Simulation summary

r²SCAN+rVV10 predicts that MgPt2Ge [No. 62] has a magnetization M of 0.0 μ_B/atom. r²SCAN+U predicts that tetragonal Sr2FeMoO6 [No. 87] has a magnetization M of 0.4 μ_B/atom. Experimentally, Sr2FeMoO6 (I4/m) has a saturation moment per atom of 0.36 μB (low temperature).